DFT results

crystal & case & functional & mean Mg–O anchoring bond length, pre-kick [angstrom] & mean Cl–Mg anchoring bond length, pre-kick [angstrom] & intra-group Mg-Cl bond length in the unkicked structure [angstrom] & group Bader charge q_Bader before recoil [e] & atoms-in-molecules (AIM) charge on the kicked Mg before the impulse [e] & mean Bader charge on the bonded Mg neighbors before the kick [e] \\
\hline
initially bare MgO(100), with O replaced by 2 Cl at 0.7 per nm² & recoil ejection of MgCl from the surface, kick along the outward normal to the group MgCl as a whole with ligands that it shared with its neighbours, which has 4 Mg-O and 3 Cl-Mg bonds to the surface and whose Mg lies 2.45 Å below the highest atom, 1.41 nm² cell at 0 K & r²SCAN & 2.06 & 2.55 & 2.55 & 0.78 & 1.67 & 1.67 \\